Compound; Symmetry; Method; Remark; Formation energy from the elements [eV/atom]
tetragonal Ta2NbAu; P4/mmm; r2SCAN+SOC; -; -0.08
trigonal C4Nb7Mo; P3m1; r2SCAN meta-GGA; -; -0.56
tetragonal Hf2TiCN2; I4/mmm; GGA-PBEsol; -; -1.67
orthorhombic Ba4Mg2AgAuSn4; Imm2; PET-OMat-S (machine-learned potential); -; -0.55
monoclinic Fe2Pt2Al; C2/m; MACE-MPA-0 (machine-learned potential); -; -0.46
Ti2AlN MAX phase; -; DFT-LDA; -; -1.43
orthorhombic WMo5; Cmmm; HSE06 hybrid DFT; doubtful: it includes the strain energy of another functional's geometry; 0.00
tetragonal Hf2PdCu; P4/mmm; WC; -; -0.38
trigonal In3GaAl2As6; P3m1; r2SCAN meta-GGA; -; -0.45
CaIrCuZn; R3m; MACE-MPA-0 (machine-learned potential); -; -0.23
MgCd2ZnO4; Amm2; r2SCAN meta-GGA; -; -1.68
orthorhombic Fe3CoNi; Cmcm; GGA-PBEsol; -; 0.04